rhombohedral TaNbMoP3 [R3], As_P, on 1 of 12 sublattice sites; PET-OMat-S (machine-learned potential); substitution energy: 0.87 eV
WHfSTe3, neutral Te_S in a sheet, 36-atom cell, μi = μi(pure element); PET-OMAD-S (machine-learned potential); formation energy: 1.23 eV